PBE gives CdZnSSe [Pmm2] (-0.8% uniaxial strain along [001]) (remark: doubtful) a mean electronic dielectric constant ε∞ of 6.936 and a directionally averaged long-wavelength refractive index of 2.634.

PET-OMat-S+D3(BJ) (machine-learned potential) predicts that CdZnNBr [R3m, rhombohedral] has an elastic stiffness c11 of 141.0 GPa, an elastic stiffness c12 of 61.65 GPa, an elastic stiffness c13 of 29.76 GPa, an elastic stiffness c33 of 104.2 GPa and an elastic stiffness c44 of 0.67 GPa.